First-principles data

We ran DFT-r2SCAN on Mg on Zn's site at the inversion domain boundary of the type IDB* on (10-10) in ZnO (P63mc) (charge 0) and found that its magnesium Bader net charge at the nearest site to the fault plane is 1.74 e, its nearest-neighbour distance of Mg at the site closest to the fault plane is 1.951 angstrom, its Bader charge of Mg far from the fault is 1.74 e, its d<sub>NN</sub>(Mg) far from the fault is 1.961 angstrom and its defect relaxation volume away from the fault, in the bulk-like region is 0.0 Å³.